Calculated properties

α-cristobalite SiO2(101) with 4.9 single silanols per nm², Si atom (in a molecule with no bond to the surface; bonded to 3 H and N) of intact adsorbed SiH3(NMe2), coverage 0.61 per nm²; HSE06 ΔSCF on r2SCAN+rVV10 geometries (remark: not checked against measurements); core-level Si 2p3/2 binding-energy shift (relative to Si bonded to 3 H and N in gaseous SiH3(NMe2)): 0.13 eV
amorphous HfO2 with a surface OH density of 6.7 nm⁻², gain peak (mostly the O-H stretch of OH bonded to two Hf) in the infrared difference spectrum (after less before, reacting groups only, field normal to the surface, 20 cm-1 line width) of the step O-H* + O-HfCl3* → (O)2HfCl2* + HCl (earlier: HfCl4 binds at O-H and loses Cl as HCl), lateral cell size 1.2 nm²; r2SCAN+rVV10 (remark: such values missed their lab check in r2SCAN+rVV10; one small patch, and a learned potential made the glass; the product may have lower forms); harm. freq.: 3780 1/cm